Calculations on VZr5C3 in C2/m with r²SCAN yield a shear modulus of 87 GPa and a modulus of elasticity in tension of 222 GPa.
With GGA-PBEsol, we obtain for ScIr3B in Pm-3m a shear modulus of 134 GPa and a modulus of elasticity in tension of 343 GPa.